Computed values

- MgTiNiRh in F$\bar{4}$3m: DFT (r2SCAN) mean Bader atomic volume of magnesium 5.0 Å³, mean Bader atomic volume of titanium 9.9 Å³, mean Bader atomic volume of nickel 17.5 Å³, mean Bader atomic volume of rhodium 23.6 Å³
- NaLuPd$_6$O$_8$ in Pm$\bar{3}$: DFT (r2SCAN) imaginary part of the interband dielectric function at 0.5 eV 14, imaginary part of the interband dielectric function at 0.75 eV 6.9, imaginary part of the interband dielectric function at 1 eV 6.9, imaginary part of the interband dielectric function at 1.25 eV 13, imaginary part of the interband dielectric function at 1.5 eV 11, imaginary part of the interband dielectric function at 2 eV 12